First-principles data

compound, symmetry, system, functional, remark, Ca 2p XPS chemical shift vs. Ca on the Y site (q = -1) [eV]
cubic yttrium(III) oxide, #206, "H interstitial paired with a Ca substitutional on Y, charge 0, on the Y site with 6 O at 2.28 Å, atom: Ca with 6 O at 2.28 to 2.45 Å, part of the defect", PBEsol ΔSCF on r²SCAN geometries, "such values missed their lab check, which had only other elements", 0.34